DFT results

r2SCAN meta-GGA run on amorphous In-Ga-Zn-O (In:Ga:Zn = 1:4:1), O atom (of a hydroxyl; neighbours Ga at 1.86 Å (which has 4 O), Zn at 1.93 Å (4 O); H at 0.994 Å; 0.99 Å from the defect) at interstitial H (charge -1; as a hydroxyl; nearest metals Ga at 2.4 Å, Zn at 2.6 Å, In at 2.8 Å, In at 2.9 Å and Ga at 3.2 Å) (remark: not checked against measurements; a learned potential made the glass; metals trap two of the electrons, and in HSE06 such forms are almost never as stable as charge +1; without the cell's charged background, about 0.2 eV higher per unit of positive charge; with the core hole its sign may differ) finished: O 1s binding energy shift in the initial-state approximation, relative to the O mean in the pristine film = 0.16 eV, initial-state contribution to the O 1s binding energy shift, referenced to the same atom with no defect present = 0.48 eV
HSE06 on r2SCAN geometries run on amorphous In-Ga-Zn oxide (In:Ga:Zn = 1:1:4), O atom (bonded to 1 In and 3 Zn; 3.37 Å from the defect) at an O vacancy (charge +2; the missing O was bonded to 1 In and 3 Zn; nearest metals In at 1.6 Å, Zn at 2.5 Å, Zn at 2.5 Å, Zn at 2.7 Å and Ga at 3.0 Å) (remark: such values missed their lab check; a learned potential made the glass) finished: oxygen-17 quadrupolar coupling C_Q = 3.62 MHz
scalar-relativistic ωB97M-V run on an isolated pair of neutral S and Ga atoms, lowest electronic state found, head-on collision, by centre-of-mass energy (remark: not checked against measurements) finished: closest-approach distance at 1 eV = 1.589 Å, closest-approach distance at 3 eV = 1.528 Å, closest-approach distance at 10 eV = 1.390 Å, closest-approach distance at 30 eV = 1.192 Å, closest-approach distance at 100 eV = 0.923 Å, closest-approach distance at 300 eV = 0.701 Å
r2SCAN meta-GGA run on interstitial oxygen in amorphous indium gallium zinc oxide (In:Ga:Zn = 2:3:1), at a site where it rests at charge 0 as a peroxide ion, with O bonded to Ga at 1.93 Å, In at 2.18 Å, In at 2.41 Å, and O bonded to Ga at 2.04 Å, Ga at 2.25 Å (remark: a learned potential made the glass; not checked against measurements, and a related check on crystals missed; one site in one model) finished: E(0/-2) - E_VBM = 0.53 eV
r2SCAN + a Boltzmann size-effect model run on niccolite (NiAs), averaged over orientations, single crystal with fully diffuse surfaces (remark: not checked against measurements; its bulk resistivity comes from a calculation that missed its lab check; the lattice has imaginary phonons at 295 K in one or more functionals) finished: thin-film resistivity at 295 K and 5 nm thickness = 23.1 μΩ cm, thin-film resistivity at 295 K and 10 nm thickness = 18.8 μΩ cm, thin-film resistivity at 295 K and 20 nm thickness = 16.7 μΩ cm, thin-film resistivity at 295 K and 50 nm thickness = 15.4 μΩ cm
scalar-relativistic r2SCAN run on isolated neutral Ne–Ir diatomic system, lowest electronic state found, the interaction energy over the bare nuclei's repulsion (remark: not checked against measurements) finished: Coulomb screening factor for atoms 0.25 Å apart = 0.166, Coulomb screening factor for atoms 0.3 Å apart = 0.128, Coulomb screening factor for atoms 0.35 Å apart = 0.0993, Coulomb screening factor for atoms 0.4 Å apart = 0.0789, Coulomb screening factor for atoms 0.45 Å apart = 0.0635, Coulomb screening factor for atoms 0.5 Å apart = 0.0513
rev-vdW-DF2 with HSE06 band edges run on 3R-MoS2 (R3m), tellurium substitutional on sulfur (TeS), on the 3a site with 3 Mo neighbours at a mean 2.40 Å, with the pure elements as reservoirs (remark: not converged with the cell's size; not checked against measurements) finished: formation energy with the Fermi level at midgap = 1.20 eV, most stable charge state with the Fermi level at midgap = 0.00 e
r2SCAN+rVV10 run on initially clean Cu(111) after adsorption of 1.5 N atoms per nm², 0.66 nm² cell finished: number of broken back bonds per cell = 0.0
HSE06 hybrid DFT run on Cl substitutional at the Se site of freestanding single-layer 1T-PtSe2 (remark: a hybrid suits the metal reservoir poorly; not checked against measurements) finished: neutral defect formation energy referenced to Cl2 gas and solid Se = 0.60 eV
rev-vdW-DF2 with HSE06 band edges run on hafnon (HfSiO4), arsenic substitutional on hafnium (AsHf), with the pure elements as reservoirs (remark: not checked against measurements) finished: formation energy with the Fermi level at midgap = 8.59 eV, most stable charge state with the Fermi level at midgap = -1 e
r2SCAN+rVV10 run on OH-terminated α-Al2O3(0001) with 15.3 bridging OH nm⁻², band of the O-H stretch of hydrogen-bonded OH bonded to two Al and Hf (2 modes per cell) at the reacting site after the step O-H* + HfI4 → O-HfI3* + HI, 1.4 nm² cell (remark: such values missed their lab check in r2SCAN+rVV10; the product may have lower forms) finished: harmonic vibrational frequency (intensity-weighted average) = 3371 cm^-1, harmonic vibrational frequency upon H-to-D isotopic substitution = 2455 cm^-1
rev-vdW-DF2 run on In_S defect in a free-standing 2H-WS2 monolayer finished: stable charge state at midgap Fermi level = 0.00 e